DFT results

According to r2SCAN+rVV10, an antipolar Pbca HfO₂ (010) slab in vacuum (5 cation layers) (indices defined for lattice constants 10.0, 5.2, 5.0 Å, nothing adsorbed) (remark: not checked against measurements) has an interlayer spacing between cation layers 1 and 2 (numbered from the surface, averaged over both faces) of 2.499 angstrom and an interlayer spacing between cation layers 2 and 3 (numbered from the surface, averaged over both faces) of 2.625 angstrom.